First-principles data

With r2SCAN+rVV10, we obtain for a top Si atom (originally bonded to 4 O) carrying 4 CH3COO (the surface has 4 H on its O atoms) on amorphous SiO2 containing 1.4 free OH per nm² (surface area of 1.45 nm² per cell) (remark: a state may be metastable; another Si also takes a fifth neighbour, which the equation doesn't show; one patch of a glass that a learned potential made; the site is in a strained three-membered ring; the surface is metastable, as it has a lower form) an outward displacement Δz of the silicon atom of 2.46 Å and a CN of Si to the surface (remaining bonds, excluding ligands) of 0.